DFT results

compound  symmetry  system  expt.  functional  remark  result
HgGaAlSiAs4  P-421m  (110) surface  -  r2SCAN  -  surface energy per unit area 0.7 J m⁻²
Li2Zr2N3  R-3m  -  -  r2SCAN  -  shear modulus 135 GPa; E-modulus 319 GPa
Gd2Ge2O7  Fd-3m  -  -  r2SCAN, quasi-harmonic to first order  -  αV/3 at room temperature (r2SCAN) 7.3 ×10⁻⁶ K⁻¹; mean αL (r²SCAN, 300–1000 K) 8.7 ×10⁻⁶ K⁻¹; Grüneisen γ (300 K, r²SCAN) 1.64; (∂P/∂T)_V at room temperature (r2SCAN) 4.50 MPa/K
La2Y  P63/mmc  -  -  PBEsol  -  bulk modulus 31 GPa
CaMg5Ta2O2N6  P4bm  -  -  r2SCAN  -  heat of formation -1.6 eV/atom
YTaRu4Sn2  I41/amd  temperature: 300  -  Boltzmann equation in r2SCAN  without scattering by electrons  orientationally averaged κ_lat at room temperature from r2SCAN 9.2 W/(m K); minimum principal component of κph(300 K) from the BTE at the r²SCAN level 8.71 W/(m K); ratio of maximum to minimum directional lattice thermal conductivity at room temperature from the Boltzmann transport equation with the r2SCAN functional 1.08
La3Au3Bi2Sb2  I213  temperature: 900, bands: hse06, carriers: holes, doping: 19  -  phonons at Γ and the response to a field (r2SCAN)  -  static dielectric constant used in AMSET 32.0; effective POP energy 12 meV
KNa3Ta2W2O12  R-3m  -  -  r2SCAN  -  shear modulus 109 GPa; E-modulus 268 GPa
Cs2NaAs3O9  P21/c  -  -  r2SCAN  -  magnetic moment per atom 0.0 μB/atom
RaSiO3  P-1  temperature: 300  -  Boltzmann equation in r2SCAN  -  orientationally averaged κ_lat at room temperature from r2SCAN 0.77 W/(m K); minimum principal component of κph(300 K) from the BTE at the r²SCAN level 0.64 W/(m K); ratio of maximum to minimum directional lattice thermal conductivity at room temperature from the Boltzmann transport equation with the r2SCAN functional 1.48; mean relative phonon linewidth at room temperature (BTE, r2SCAN) 3.42 %; proportion of κL due to wave-like phonon tunnelling at room temperature (Boltzmann equation, r2SCAN) 29.17 %
AlSe  R3m  -  -  HSE06+D3  -  magnetic moment per atom 0.0 μB/atom
Ca2Al3O6  I-43m  -  -  HSE06  -  mean atomic volume 16 Å^3/atom
MgMoO4  I4132  temperature: 300  -  Boltzmann equation in PET-MAD, on a structure that the potential relaxed and DFT didn't  -  coherence (tunnelling) conductivity normalised to total κL at room temperature (BTE, MLIP force constants) 44.44 %; 4-phonon scattering normalised by total scattering for heat-transporting modes at room temperature (phonon Boltzmann equation, MLFF) 6.2 %; phonon mean free path at 50% cumulative lattice thermal conductivity at room temperature (BTE, machine-learning potential) 25.6 nm; BTE-calculated a-axis lattice thermal conductivity κL at room temperature using a machine learning potential (MLP) 1.55 W/(m K); MLIP-based phonon thermal conductivity in the b direction at room temperature from Boltzmann transport theory 1.55 W/(m K); lattice contribution to the c-axis thermal conductivity at room temperature from Boltzmann transport theory with a machine learning potential (MLP) 1.55 W/(m K)
LiHo2O3  Immm  -  -  r2SCAN  -  shear modulus 107 GPa; E-modulus 264 GPa
CsLaZnTe3  Cmcm  -  density 5.248 g/cm³ (orthorhombic, 153 K, calculated from X-ray cell)  r2SCAN  -  density ρ 5.01 g cm⁻³; ΔE vs. competing phases -5 meV atom⁻¹; cohesive energy per atom 3.52 eV/atom
AlSi4P  P3m1  -  -  r2SCAN+rVV10  -  density ρ 2.32 g cm⁻³; cohesive energy per atom 4.61 eV/atom